First-principles data

With AM05, we obtain for Sr$_{2}$Ru$_{4}$Si$_{2}$AsP [Amm2] (under uniaxial strain of -2% in the [010] direction) a density of states within about 0.2 eV of the Fermi level of 0.475 states/eV per atom, an energy relative to the unstrained cell of 5.813 meV/atom and a uniaxial stress, positive in tension of -5.241 GPa.
With GGA-PBEsol, we obtain for MgPb$_{3}$S$_{4}$ [C2/m] (remark: without LO-TO splitting) a top optical phonon of 252 cm-1.
Calculations on LaYPdCu [Amm2] with GGA-PBEsol yield a volume of 22.8 Å³/atom.
With SevenNet-l3i5 (machine-learned potential), we obtain for Y$_{3}$Cu$_{2}$Al [P4/mmm] a bulk modulus of 70 GPa.
With r²SCAN, we obtain for VNb2CN2 [I4/mmm] a resistivity times mean free path, ρλ (along c) of 86.34 10⁻¹⁶ Ω m².
With r²SCAN, we obtain for WMoSiGe$_{3}$ [Cm] a phonon-limited resistivity at 300 K of 21.8 μΩ cm.
Calculations on C15 NbCo$_{2}$ (+3% biaxial (001) strain at constant perpendicular cell length) with BLYP yield a density of states within about 0.2 eV of the Fermi level of 1.901 states/eV per atom, an energy relative to the unstrained cell of 31.79 meV/atom and a mean in-plane stress, positive in tension of 11.97 GPa.
Calculations on RbAgNa$_{2}$SeS [Imm2] with r2SCAN+SOC yield a theoretical band gap of 0.96 eV.
With AM05, we obtain for Lu$_{5}$YO$_{9}$ [P3m1] (lattice fixed to that of La$_{5}$YO$_{9}$) a theoretical smallest direct gap of 2.817 eV.
With r²SCAN, we obtain for CrIr3 [Pm-3m] a lattice constant a of 3.806 Å, a density of 18.93 g/cm³, a mean distance to the nearest neighbour of 2.691 Å, a shortest distance from Cr to its first shell of neighbours of 2.691 Å and a longest distance from Cr to its first shell of neighbours of 2.691 Å. In the lab, it shows a = 3.801 Å (α', ordered Cu3Au type).
Calculations on Pd5In [R32] with GGA-PBEsol yield a lowest optical phonon at the zone centre (negative if imaginary) of 81.70 cm⁻¹, a resistivity from phonons at 300 K (in the basal plane) of 6.698 μΩ cm, a resistivity from phonons at 300 K (along c) of 13.35 μΩ cm, an electron-phonon coupling constant λ of 0.142 and an electrons' mean free path at 300 K of 15.17 nm.
Calculations on La$_{2}$Pt$_{2}$Al [Immm] with GGA-PBEsol yield a lowest optical phonon at the zone centre (negative if imaginary) of 81.73 cm⁻¹.